At the LDA (VWN) level, CsKBr2 in P-3m1 (+0.75% biaxial strain in the (0001) plane) shows a calculated lowest direct band-gap energy E_dir of 3.988 eV.